Calculations on rhombohedral Cr3Nb(PO4)6 [R3, rhombohedral] with HSE06 yield a maximum absolute site-projected moment within Cr spheres of 1.71 μB.

With r²SCAN, we obtain for monoclinic YSbF8 [P21/m, monoclinic] a shear modulus G of 23.4 GPa, a modulus of elasticity in tension of 60.1 GPa, a ν of 0.28, a D_calc of 4.45 g/cm³, a bulk modulus under hydrostatic loading of 44.2 GPa and a universal anisotropy factor A_U of 0.31.

With r2SCAN+SOC, we obtain for monoclinic In(NO3)3 [Cc, monoclinic] a band gap E_g including spin-orbit coupling (r2SCAN) of 3.82 eV.

With r2SCAN shifted to the HSE06 gap, we obtain for monoclinic Li3CuHf2Se6 [C2/m, monoclinic] a long-wavelength limit of the optical refractive index n_∞ of 2.86, an electronic contribution to the dielectric constant of 8.18, an optical constant n at 589 nm of 3.91, an optical anisotropy Δn in the long-wavelength limit of 0.333, a birefringence at 589 nm of 1.499 and a direct absorption edge (α = 1 μm⁻¹) of 1.84 eV.